DFT results

formula, case, theory, result
the gas-phase ligand exchange MoO2Cl2 + SiH2I2 → MoO2ClI + SiH2ClI, -, ωB97X-D3(BJ), Mo-I distance (new bond in the first product) 2.57 Å; Mo-I Mayer bond order (new bond in the first product) 1.12; Hirshfeld charge on the Mo in the first product 0.82 e; Si-Cl distance (new bond in the second product) 2.04 Å; Si-Cl Mayer bond order (new bond in the second product) 1.18; Hirshfeld charge on the Si in the second product 0.30 e
an intermediate of the gas-phase abstraction MoO2I2 + H → MoO2I + HI, "doublet, with both the old and the new bonds", ωB97X-D3(BJ), Mo-I distance (bond that the reaction breaks) 2.74 Å; Mo-I Mayer bond order (bond that the reaction breaks) 0.59; H-I distance (bond that the reaction forms) 1.62 Å; H-I Mayer bond order (bond that the reaction forms) 0.93
transition structure for formation of MoClI3 and SiH2ClI via gas-phase ligand exchange of MoI4 with SiH2Cl2, triplet path, ωB97X-D3(BJ), Mo-I distance (breaking bond) 2.62 Å; Mo-I Mayer bond order (breaking bond) 0.91; Si-Cl distance (breaking bond) 2.29 Å; Si-Cl Mayer bond order (breaking bond) 0.71; Mo-Cl distance (forming bond) 2.52 Å; Mo-Cl Mayer bond order (forming bond) 0.56
ligand-exchange pathway from MoI4 + AlH3 to MoHI3 + AlH2I in the gas phase, -, ωB97X-D3(BJ), Mo-I distance (reacting bond in the first reactant) 2.53 Å; Mo-I Mayer bond order (reacting bond in the first reactant) 1.28; Hirshfeld charge on the Mo in the first reactant 0.34 e; Al-H distance (reacting bond in the second reactant) 1.59 Å; Al-H Mayer bond order (reacting bond in the second reactant) 0.95; Hirshfeld charge on the Al in the second reactant 0.49 e
the gas-phase insertion MoO2I2 + SiF2 → MoO2(SiF2I)I, -, ωB97X-D3(BJ), Mo-I distance (reacting bond in the first reactant) 2.57 Å; Mo-I Mayer bond order (reacting bond in the first reactant) 1.12; Hirshfeld charge on the Mo in the first reactant 0.75 e
the transition state of the gas-phase ligand exchange MoO2I2 + SiH2Cl2 → MoO2ClI + SiH2ClI, singlet path, ωB97X-D3(BJ), Mo-I distance (breaking bond) 2.72 Å; Mo-I Mayer bond order (breaking bond) 0.79; Si-Cl distance (breaking bond) 2.29 Å; Si-Cl Mayer bond order (breaking bond) 0.70; Mo-Cl distance (forming bond) 2.56 Å; Mo-Cl Mayer bond order (forming bond) 0.52
the gas-phase protolysis MoO2Cl2 + HI → MoO2ClI + HCl, -, ωB97X-D3(BJ), Mo-I distance (new bond in the first product) 2.57 Å; Mo-I Mayer bond order (new bond in the first product) 1.12; Hirshfeld charge on the Mo in the first product 0.82 e; H-Cl distance (new bond in the second product) 1.28 Å; H-Cl Mayer bond order (new bond in the second product) 0.99
the product complex of the gas-phase ligand exchange MoO2I2 + AlH3 → MoH(O)2I + AlH2I, singlet, ωB97X-D3(BJ), Mo-I distance (bond that the reaction breaks) 2.72 Å; Mo-I Mayer bond order (bond that the reaction breaks) 0.88; Al-H distance (bond that the reaction breaks) 4.01 Å; Al-H Mayer bond order (bond that the reaction breaks) 0.00; Mo-H distance (bond that the reaction forms) 1.68 Å; Mo-H Mayer bond order (bond that the reaction forms) 0.90
the gas-phase insertion MoO2I2 + SiH2 → MoO2(SiH2I)I, -, ωB97X-D3(BJ), Mo-I distance (reacting bond in the first reactant) 2.57 Å; Mo-I Mayer bond order (reacting bond in the first reactant) 1.12; Hirshfeld charge on the Mo in the first reactant 0.75 e
entrance complex for the MoI3 + SiH3I abstraction channel of the gas-phase MoI4 + SiH3 reaction, quartet, ωB97X-D3(BJ), Mo-I distance (bond that the reaction breaks) 2.56 Å; Mo-I Mayer bond order (bond that the reaction breaks) 1.18; Si-I distance (bond that the reaction forms) 3.16 Å; Si-I Mayer bond order (bond that the reaction forms) 0.15
gaseous MoI, -, PBE0-D3(BJ), Mo-I distance (centre to ligand) 2.633 Å; intrinsic atomic orbital charge on the central Mo 0.41 e; Bader charge on the central Mo 0.52 e
transition state of the gas-phase ligand exchange MoO2I2 + SiH3N(CH3)2 → MoO2(N(CH3)2)I + SiH3I, singlet path, ωB97X-D3(BJ), Mo-I distance (breaking bond) 2.99 Å; Mo-I Mayer bond order (breaking bond) 0.48; Si-N distance (breaking bond) 2.39 Å; Si-N Mayer bond order (breaking bond) 0.24; Mo-N distance (forming bond) 2.02 Å; Mo-N Mayer bond order (forming bond) 0.76